Crystal & System & Theory & Remark & Result \\
\hline
amorphous InGaZnO$_{4}$ bearing OH, reconstructed and then loaded with 3.4 HF per square nanometre & recoil ejection of ZnF from the surface, outward-normal kick to the whole ZnF group incl. shared ligands, 3 Zn-O and 1 F-Zn bonds to the surface, Zn 1.29 Å below the highest atom, 1.16 nm² cell, 0 K, one trajectory, 8.927 eV recoil, departing fragment = kicked atoms plus ligands that stayed on them, minus any that broke away & r²SCAN molecular dynamics & may be off, as the trajectory didn't conserve energy well; a learned potential made the glass & restoring (binding) force on the ejecting fragment at 11.8 fs 1.92 eV/Å; restoring (binding) force on the ejecting fragment at 23.8 fs 2.09 eV/Å; restoring (binding) force on the ejecting fragment at 35.8 fs 2.55 eV/Å; restoring (binding) force on the ejecting fragment at 50.8 fs 3.08 eV/Å; restoring (binding) force on the ejecting fragment at 67.3 fs 3.27 eV/Å; restoring (binding) force on the ejecting fragment at 88.3 fs 2.86 eV/Å \\
bare rutile GeO2(110) & recoil ejection of Ge from the surface, kick along the outward normal to the Ge atom, which has 6 Ge-O bonds to the surface and lies 1.09 Å below the highest atom, 1.07 nm² cell at 0 K, one trajectory after a recoil of 9.053 eV, the departing fragment being the kicked atoms with any ligands that hung on them, less any that have broken away & r²SCAN molecular dynamics & may be off, as the trajectory didn't conserve energy well & restoring (binding) force on the ejecting fragment at 195.11 fs -1.04 eV/Å \\
Si0.5Ge0.5(100)-(2×1), with one H on each dimer atom, then modified (added HF: 2.4 per nm²) & recoil ejection of F from the surface, kick along the outward normal to the F atom, which has 1 F-Si bond to the surface and is outermost, 1.22 nm² cell at 0 K, one trajectory after a recoil of 5.374 eV, the departing fragment being the kicked atoms with any ligands that hung on them, less any that have broken away & r²SCAN molecular dynamics & may be off, as the trajectory didn't conserve energy well & restoring (binding) force on the ejecting fragment at 7.6 fs 3.82 eV/Å; restoring (binding) force on the ejecting fragment at 16.44 fs 4.02 eV/Å; restoring (binding) force on the ejecting fragment at 32.94 fs 4.35 eV/Å; restoring (binding) force on the ejecting fragment at 112.44 fs 3.13 eV/Å \\
(110)-oriented tungsten with 3.5 × 10¹⁴ oxygen atoms/cm² added to its bare surface & recoil ejection of WO from the surface, 11.77 eV outward recoil normal to the surface applied to all of WO including shared ligands, one trajectory, 10 W-W and 2 O-W bonds to the surface, W 1.15 Å below the highest atom, A = 0.85 nm², T = 0 K, fragment tracked as kicked atoms plus retained ligands, lost pieces excluded & r²SCAN molecular dynamics & - & restoring (binding) force on the ejecting fragment at 195.16 fs 2.04 eV/Å; restoring (binding) force on the ejecting fragment at 267.15 fs 1.93 eV/Å; restoring (binding) force on the ejecting fragment at 363.15 fs 0.81 eV/Å \\
monoclinic HfO$_{2}$(-111), initially bare, with O replaced by S at 6.9 per nm² & recoil ejection of Hf from the surface, kick along the outward normal to the Hf atom, which has 5 Hf-S bonds to the surface and lies 1.21 Å below the highest atom, 1.31 nm² cell at 0 K, one trajectory after a recoil of 16.09 eV, the departing fragment being the kicked atoms with any ligands that hung on them, less any that have broken away & r²SCAN molecular dynamics & - & restoring (binding) force on the ejecting fragment at 13.99 fs 4.16 eV/Å; restoring (binding) force on the ejecting fragment at 25.63 fs 2.89 eV/Å; restoring (binding) force on the ejecting fragment at 40.42 fs 2.56 eV/Å; restoring (binding) force on the ejecting fragment at 53.45 fs 3.21 eV/Å; restoring (binding) force on the ejecting fragment at 70.38 fs 4.38 eV/Å; restoring (binding) force on the ejecting fragment at 88.38 fs 3.36 eV/Å \\
a-SiO$_{2}$ with F (reconstructed) & recoil ejection of SiF from the surface, single trajectory, 23.14 eV kick to the whole SiF group along the outward normal (3 Si-O surface bonds, Si 1.22 Å below the topmost atom), 1.45 nm² cell at 0 K, fragment taken as the kicked atoms with the ligands they carried, less any lost on the way & r²SCAN molecular dynamics & a learned potential made the glass & restoring (binding) force on the ejecting fragment at 72.21 fs 3.79 eV/Å; restoring (binding) force on the ejecting fragment at 102.9 fs 3.32 eV/Å; restoring (binding) force on the ejecting fragment at 136.59 fs 1.73 eV/Å \\
initially bare monoclinic ZrO2(-111), then modified (O replaced by 2 Br: 5.3 per nm²) & recoil ejection of ZrBr2 from the surface, kick along the outward normal to the group ZrBr2 as a whole, which has 2 Zr-O and 2 Zr-Br bonds to the surface and whose Zr lies 1.93 Å below the highest atom, 1.33 nm² cell at 0 K, one trajectory after a recoil of 12.04 eV, the departing fragment being the kicked atoms with any ligands that hung on them, less any that have broken away & r²SCAN molecular dynamics & may be off, as the trajectory didn't conserve energy well & restoring (binding) force on the ejecting fragment at 16.96 fs 3.58 eV/Å; restoring (binding) force on the ejecting fragment at 34.95 fs 3.94 eV/Å; restoring (binding) force on the ejecting fragment at 55.49 fs 2.55 eV/Å; restoring (binding) force on the ejecting fragment at 79.11 fs 3.47 eV/Å; restoring (binding) force on the ejecting fragment at 103.11 fs 5.00 eV/Å; restoring (binding) force on the ejecting fragment at 132.22 fs 3.48 eV/Å \\
initially bare Si(100), with buckled dimers (p(2×2)), then modified (added F: 16.9 per nm²) & recoil ejection of F from the surface, kick along the outward normal to the F atom, which has 1 F-Si bond to the surface and is outermost, 1.18 nm² cell at 0 K, one trajectory after a recoil of 4.419 eV, the departing fragment being the kicked atoms with any ligands that hung on them, less any that have broken away & r²SCAN molecular dynamics & may be off, as the trajectory didn't conserve energy well & restoring (binding) force on the ejecting fragment at 241.64 fs 3.25 eV/Å; restoring (binding) force on the ejecting fragment at 287.51 fs 3.58 eV/Å \\